With SCAN+rVV10, we obtain for Mg3CdSeTe3 in R3m (under an applied pressure of 2 GPa) a cell volume per atom of 31 A^3/atom.
Calculations on Nb2Li2Se3S in P3m1 with HSE06 yield a cell volume per atom of 17 A^3/atom.